Formula  Symmetry  System  Functional  Remark  Substitution energy [eV]
Na2H4NiSe2O10  P-1  Te substituting for Se, 1 in 4  DFT-PBEsol  doubtful: the cell isn't fully relaxed  0.03
Sr2AgGa  Amm2  Ba_Sr (next to 4 Ag and 3 Ga), on 1 of 12 sublattice sites  PET-OMat-S (machine-learned potential)  -  0.14
Au5Ag4  I4/mmm  Hg substituting for Au (next to 4 Ag and 8 Au), 1 in 15  DFT-PBEsol  doubtful  0.21
β-PdCu  -  Sb_Pd, on 1 of 16 sublattice sites  DFT-PBEsol  -  -0.64
Nb2Tl5S4Cl9  Immm  Pb_Tl (6-fold site), on 1 of 10 sublattice sites  SevenNet-l3i5 (machine-learned potential)  -  -0.14
Ta2MoSe4Te2  P3m1  Sb_Te (site 2 of 2), on 1 of 8 sublattice sites  optB86b-vdW  doubtful: it includes the strain energy of another functional's geometry  1.10
InGa2As2Sb  I-4m2  Mg_Ga, on 1 of 10 sublattice sites  TM  doubtful: it includes the strain energy of another functional's geometry  0.08
β1-trinickel silicide  -  Na_Si, on 1 of 8 sublattice sites  DFT-PBEsol  -  4.40
Zr8N3O2  C2/m  Hf_Zr (next to 2 N and 2 O), on 1 of 16 sublattice sites  SevenNet-l3i5 (machine-learned potential)  -  0.00
chalcopyrite copper aluminum disulfide  -  As_Cu, on 1 of 10 sublattice sites  vdW-DF-cx  doubtful: it includes the strain energy of another functional's geometry  2.81
Fe3Te4  R-3  P substituting for Te (3-fold site), 1 in 16  PET-OMat-S (machine-learned potential)  -  0.10
PbCd4S3Se2  C2/m  Zn substituting for Cd (next to 3 S and 3 Se), 1 in 12  DFT (LDA)  doubtful: it includes the strain energy of another functional's geometry  0.16
tetradymite-type Sb2SeTe2  R-3m  Ge_Te, on 1 of 14 sublattice sites  optB86b-vdW  doubtful: it includes the strain energy of another functional's geometry  1.38
CsCl-type RhIn  Pm-3m  Si_Rh, on 1 of 16 sublattice sites  DFT (LDA)  doubtful: it includes the strain energy of another functional's geometry  2.48
Ti4Rh3Co  P4/mmm  Hf_Ti (13-fold site), on 1 of 16 sublattice sites  DFT-r2SCAN  -  0.15
CsCl-type PdAl  -  Au_Pd, on 1 of 16 sublattice sites  DFT-r2SCAN  -  1.11
Mg3La4  Cmmm  Cd_Mg, on 1 of 12 sublattice sites  DFT-HSE06  -  -0.50
SrPdBi2O6  R3  Si_Bi (site 2 of 2), on 1 of 8 sublattice sites  DFT-PBEsol  -  -2.28
ordered Mg0.5Zn0.5S  Pmn21  Cd_Zn, on 1 of 16 sublattice sites  DFT (LDA)  doubtful: it includes the strain energy of another functional's geometry  0.44
Ag5In3  P3m1  Ni_Ag (site 3 of 5), on 1 of 20 sublattice sites  DFT-HSE06  -  1.23
L12 Fe3Ga  -  W_Ga, on 1 of 8 sublattice sites  PET-OMat-S (machine-learned potential)  -  1.26
MgZr2In  P4/mmm  Zn_In, on 1 of 8 sublattice sites  DFT-HSE06  -  0.72
δ-hafnium nitride  -  Au_Hf, on 1 of 27 sublattice sites  DFT-HSE06  -  5.95
L12 FePd3  Pm-3m  Na substituting for Pd, 1 in 24  DFT-r2SCAN  doubtful: it includes the strain energy of another functional's geometry  0.96
RbSe  P31m  Bi_Se (site 2 of 2), on 1 of 18 sublattice sites  DFT-HSE06  doubtful: it includes the strain energy of another functional's geometry  1.92
Mn11Si5  Pm-3m  Al_Si (site 1 of 3), on 1 of 10 sublattice sites  r²SCAN+rVV10  doubtful: the cells may be in different spin or electronic states, so their differences needn't come from the stated change  -1.80
ZrZn3  P63/mmc  W_Zr, on 1 of 6 sublattice sites  DFT (LDA)  doubtful: it includes the strain energy of another functional's geometry  2.38
ZrTiSnS6  -  Sb substituting for S (site 1 of 2) in a sheet, 1 in 24  DFT-PBEsol  -  1.45
rock-salt PbSe  Fm-3m  P substituting for Pb, 1 in 16  r²SCAN+SOC  -  2.07
BaTaRuAs2  I-4m2  Ge_As, on 1 of 10 sublattice sites  DFT-HSE06  -  0.84
ordered MoS1.25Se0.5Te0.25  -  Sb_Se (site 2 of 2) in a sheet, on 1 of 8 sublattice sites  r²SCAN+rVV10  doubtful: it includes the strain energy of another functional's geometry  2.13
ScMo3Fe8  P3m1  V substituting for Mo (next to 12 Fe and 4 Mo), 1 in 9  DFT-r2SCAN  doubtful  -0.09